compound, space group, system, method, remark, result
monoclinic Al8Te3Se3S2, Pm, -, PET-OMAD-S+D3(BJ) (machine-learned potential), -, heat of formation -0.49 eV/atom
orthorhombic HgZnCdMgTe4, Aem2, -, PBE, -, heat of formation -0.48 eV/atom
CoFe, Cmmm, "(100) surface, 6.9 Å film", LDA (VWN), doubtful: it includes the strain energy of another functional's geometry, surface energy per unit area 3.16 J/m²
tetragonal NiKPS4, P4_2/mnm, "neutral Ni-site vacancy (site 2 of 2), 28-atom cell", r2SCAN, -, total spin moment per cell 2.001 Bohr magnetons; max. atomic spin moment ms 0.505 Bohr magnetons
monoclinic Zn2MgS3 (010) surface, Cm, 17.2 Å film, PBE, doubtful: it includes the strain energy of another functional's geometry, surface energy per unit area 0.48 J/m²
monoclinic CuCo2, C2/m, -, LDA, -, calculated Eg 0.00 eV
cubic Bi2Pt (001) surface, -, 6.7 Å film, RPBE, -, N(E) within ~0.2 eV of EF 0.306 states/eV per atom
antifluorite Na2O (111) surface, -, 9.6 Å film, MACE-MPA-0 (machine-learned potential), -, surface energy per unit area 0.30 J/m²
YGa3, P63/mmc, "neutral Y-on-Ga antisite, 24-atom cell", PBEsol, -, N(E) within ~0.4 eV of EF 0.358 states/eV per atom
orthorhombic ZrHf2C3 (001) surface, Immm, 5.0 Å film, PET-MAD-S 1.6 (machine-learned potential), -, surface energy per unit area 3.92 J/m²
trigonal NbTaN, P3m1, "Bi-on-Nb substitution, 1 in 9", r²SCAN+SOC, -, N(E) within ~0.4 eV of EF 0.459 states/eV per atom
tetragonal Hf5CN4 (110) surface, I4/m, 20.4 Å film, PET-OMAD-S (machine-learned potential), -, surface energy per unit area 2.16 J/m²
monoclinic RbCs4F5 (010) surface, C2/m, 4.3 Å film, PBE, -, VBM depth below vacuum 5.34 eV
rhombohedral AlGaO3, R3c, -, PBE+D3(BJ), doubtful: it includes the strain energy of another functional's geometry, heat of formation -2.45 eV/atom
Nb2S5, C2, "(100) surface, 7.8 Å film", HSE06+D3(BJ), -, calculated Eg 1.82 eV
monoclinic Zn3CdO4, Pm, -, PBE, -, conduction-band effective mass 0.09 m₀